Calculated properties

formula  system  method  remark  VBO vs. wurtzite phase, anion-site alignment [eV]  E_CBM − E_CBM(wurtzite), aligned at the anions [eV]
Sc-alloyed layered hexagonal AlN (buckling fixed at zero) with an overall Sc cation fraction of 25% and doped and undoped layers alternating along the c axis  no applied stress or strain, modeled with an Al36Sc12N48 cell  HSE06 on r²SCAN+rVV10 geometries  not checked against measurements  1.35  0.03
zinc blende AlN co-doped with 8.33% Zn and 8.33% Hf on the cation sites  zero pressure, one Al40Zn4Hf4N48 SQS  HSE06 on r²SCAN+rVV10 geometries  not checked against measurements  0.26  -0.37
rock salt ZnO with In on 4.17% of the cation sites and compensating vacancies on 2.08% of the cation sites  stress-free, one quasi-random Zn45In2O48 cell  HSE06 on r²SCAN+rVV10 geometries  not checked against measurements  -0.11  0.24
boron-doped Al0.75Sc0.25N, hexagonal BN-like polymorph with planarity enforced, 2.08% cation-site doping  zero pressure, one Al35Sc12BN48 SQS  HSE06 on r²SCAN+rVV10 geometries  not checked against measurements  1.34  -0.37
zinc blende AlN with Lu on 50% of the cation sites  stress-free, one quasi-random Al24Lu24N48 cell  HSE06 on r²SCAN+rVV10 geometries  not checked against measurements  -0.06  -0.29
yttrium-doped GaN, hexagonal BN-like polymorph with planarity enforced, 41.7% cation-site doping  zero pressure, one Ga28Y20N48 SQS  HSE06 on r²SCAN+rVV10 geometries  not checked against measurements  0.59  -0.02
In-doped rocksalt GaN with 25% of the cation sites substituted  zero pressure, one Ga36In12N48 SQS  HSE06 on r²SCAN+rVV10 geometries  not checked against measurements  0.15  0.06
zinc blende GaN co-doped with 33.3% Ca and 16.7% Ta on the cation sites  zero pressure, one Ga24Ca16Ta8N48 SQS  HSE06 on r²SCAN+rVV10 geometries  not checked against measurements  -0.01  -0.28